DFT results

r²SCAN on HSE06 geometries predicts that O_N–Fe_Ga in GaN (charge 0, spin 2, about Cs symmetry, nucleus: Ga with 4 N at 1.92 to 1.96 Å, 3.12 Å from the atom with the most spin, mean of 2 alike) (remark: the isotropic part lacks core polarization; in a test radical the isotropic part was over 25% off the all-electron value) has an isotropic ⁶⁹Ga hyperfine coupling a of 11.5 MHz and an axial ⁶⁹Ga hyperfine coupling b (A∥ = a + 2b) of 0.89 MHz.